First-principles data

formula  space group  system  functional  E_strain [meV/atom]  uniaxial stress (+ tensile, − compressive) [GPa]
MgLa2BaS5  I4/mcm, no. 140  +1% uniaxial deformation along [110]  PET-OMAD-S (machine-learned potential)  0.373  0.528